Computed values

- N on As's site with added H near the interface of Al2O3 on As-terminated In0.5Ga0.5As(001), 3.8 Å into the In0.5Ga0.5As from its upper (001) interface with Al2O3, arsenic-terminated (interface 1): HSE06 (remark: one site in one model; one charge is only metastable; includes a wider rearrangement of the stack; this method missed its lab check) Fermi level position above the In0.5Ga0.5As VBM where the stable charge state changes between +1 and -1 0.66 eV, Fermi level position above the In0.5Ga0.5As VBM where the stable charge state changes between 0 and -1 0.57 eV